At the PBE level, Hf2Zr3O10 (I4/mmm) (-0.5% biaxial strain in the (001) plane) shows a lattice parameter a of 3.588 angstrom, a c of 25.55 angstrom, a density of 7.984 g cm⁻³, an average nearest-neighbor distance of 2.199 angstrom, a minimum first-shell distance around Hf of 2.195 angstrom and a maximum first-shell Hf–neighbour separation r_max of 2.195 angstrom.
According to HSE06, a 2D sheet of WTe₂ has an E_vac − E_VBM of 4.98 eV.
According to HSE03, KTi₂TaO₆ (P4mm) (pressure: 10 GPa) (remark: not the ground state) has a magnetic moment per atom of 0.19 μ_B/atom.
At the PBE+D3(BJ) level, PtS₂ (P-3m1) shows a Voigt–Reuss–Hill shear modulus of 49.24 GPa, a polycrystalline Young's modulus (Hill) of 116.7 GPa, an elastic stiffness constant C11 of 231.5 GPa, an elastic stiffness constant C12 of 65.68 GPa, an elastic stiffness constant C13 of 32.10 GPa and an elastic stiffness constant C33 of 38.98 GPa.
At the LAK level, ZnSiO₃ (C2/m) shows an average electron effective mass of 0.34 m_e.
At the PBEsol level, 2H-NbSe₂ shows a D(E) averaged from about 0.2 eV below to about 0.2 eV above EF of 0.893 states/eV per atom.
According to LDA, C36 NbCo2 (P63/mmc) has a D(E) averaged from about 0.4 eV below to about 0.4 eV above EF of 1.511 states/eV per atom.
According to LDA, In₃GaTeSe₃ (P3m1) (remark: doubtful: the gap is so narrow that the bands may be crossed or inverted) has a computed direct band gap of 0.042 eV.
At the r²SCAN level, Ni₃SO₆ (R3) (lattice fixed to that of Ni₃SeO₆) shows a largest single-site spin moment (m_max) of 1.654 Bohr magnetons.
According to MACE-MPA-0 (machine-learned potential), Zn₃SSeTe (Cm) (uniaxial strain ε = -2.4% along [010]) has a strain energy Es of 3.023 meV atom⁻¹ and a uniaxial tensile stress (negative in compression) of -1.674 GPa.
According to AM05, GaAlSb₂ (Cm) ((001)-plane biaxial strain: +2%) has a D(E) averaged from about 0.2 eV below to about 0.2 eV above EF of 0.394 states/eV per atom, a strain energy Es of 1.826 meV atom⁻¹ and a direction-averaged in-plane stress σip (positive for tension) of 2.062 GPa.
According to PBE+D3, LaMg₃ (Fm-3m) has a D(E) averaged from about 0.2 eV below to about 0.2 eV above EF of 0.515 states/eV per atom and a ⟨vF⟩ of 5.425 10⁵ m/s.